According to DFT-PBE, Ta<sub>2</sub>WOs (Fm-3m, cubic) has a formation energy of -0.29 eV per atom.
At the r2SCAN+rVV10 level, Rb3Lu2Cl9 (P-3m1) shows a volume of 29.0 Å³ per atom.
According to r2SCAN+rVV10, Li<sub>2</sub>EuGeS<sub>4</sub> (I-42m, tetragonal) (remark: the magnetic order is undecided) has a net magnetic moment of 0.00 μB per atom.
According to r2SCAN+rVV10, Ag<sub>2</sub>PbSnS<sub>4</sub> (I222, orthorhombic) has a computed band gap of 0.59 eV.
At the DFT-r2SCAN level, NaPrTc<sub>2</sub>O<sub>6</sub> (Pmn2<sub>1</sub>, orthorhombic) (remark: 4f moments left out) shows a largest atomic moment of 1.50 μB, a magnetisation of 0.00 T and a lead of parallel spins over the best other order of -272 meV per magnetic atom.
According to DFT-r2SCAN, CuCoF<sub>6</sub> (P321, trigonal) has a formation energy of -1.88 eV per atom.
According to DFT-HSE06, AgIn5Po8 (P-42m) has a computed band gap of 0.30 eV.
According to DFT-r2SCAN, FeCrF<sub>6</sub> (R-3, rhombohedral) has a net magnetic moment of 0.25 μB per atom.
According to DFT-HSE06, Na2Mn2CuP2Cl (P4/nmm) has a band gap by HSE06 of 0.71 eV.
According to DFT-PBE, Cs3NdTe3 (C2/m) (no spin) has a volume of 57.0 Å³ per atom.
According to r2SCAN+U, NaLiV<sub>2</sub>Cl<sub>6</sub> (P312, trigonal) has a formation energy of -1.77 eV per atom.
At the DFT-r2SCAN level, RbNaAl<sub>2</sub>H<sub>4</sub> (P2<sub>1</sub>/m, monoclinic) shows a computed band gap of 1.10 eV.
At the r2SCAN+U fit to orders, mean field level, Ga<sub>3</sub>MoO<sub>6</sub> (R-3, rhombohedral) (transition: Néel) shows a mean-field Néel temperature by the fit to orders of 1862 K.
At the DFT-r2SCAN level, K<sub>2</sub>Li<sub>3</sub>MnS<sub>4</sub> (Ibam, orthorhombic) shows a density of 2.24 g/cm³, an energy above competing phases of 63 meV/atom, a cohesive energy of 3.46 eV/atom and a states at Fermi level of 0.19 per eV per atom.
According to r2SCAN+U, LiFeCrNbO6 (R3) has a largest atomic moment of 3.91 μB, a magnetisation of 0.23 T and a lead of parallel spins over the best other order of -103.3 meV per magnetic atom.
According to r2SCAN+rVV10, Cr<sub>2</sub>CBr<sub>2</sub> (P-3m1, trigonal) has a volume of 16.3 Å³ per atom.
At the r2SCAN+rVV10 level, Al<sub>2</sub>O<sub>2</sub>ClF (Pmmn, orthorhombic) shows a computed band gap of 5.65 eV.
At the DFT-HSE06 level, Th<sub>3</sub>Pt<sub>4</sub>Sb<sub>4</sub> (I-42m, tetragonal) shows a computed band gap of 0.89 eV.
At the DFT-HSE06 level, CsFe<sub>2</sub>O<sub>4</sub> (P1, triclinic) shows a volume of 19.6 Å³ per atom.
At the DFT-r2SCAN level, Na3AsF6 (Aem2) shows a volume of 14.2 Å³ per atom.
At the DFT-r2SCAN level, InCr<sub>5</sub>S<sub>8</sub> (C2/m, monoclinic) shows a density of 4.06 g/cm³, an energy above competing phases of -1 meV/atom and a cohesive energy of 4.09 eV/atom.
According to r2SCAN+rVV10, BiP6F3 (P-1) has a shear modulus of 21 GPa and a Young's modulus of 53 GPa.
According to DFT-r2SCAN, elpasolite Rb2NaAlF6 (Fm-3m) has a bulk modulus of 50 GPa.
At the r2SCAN+D4 level, AcTeBr (Pnma, orthorhombic) shows a density of 7.34 g/cm³ and an energy above competing phases of -21 meV/atom.